Simulation summary

DFT (r2SCAN) gives NbSi$_2$ in P6$_2$22 (C40-type, sheared along [0001] on the (11-20) plane, remaining stresses relaxed to zero) (remark: past the first instability in r2SCAN) a length of the most stretched Si–Si bond at 21% shear strain of 2.743 angstrom, a length of the most stretched Si–Si bond at 21.9% shear strain of 2.754 angstrom, a length of the most stretched Si–Si bond at 22.8% shear strain of 2.667 angstrom and a length of the most stretched Si–Si bond at 24.5% shear strain of 2.633 angstrom. DFT (r2SCAN) predicts that PdSi in Pnma (MnP-type, b < a < c, uniaxial tension along [010], all other stress components relaxed) has an interatomic distance for the most elongated Si–Si neighbor pair under 12.5% tensile strain of 2.944 angstrom.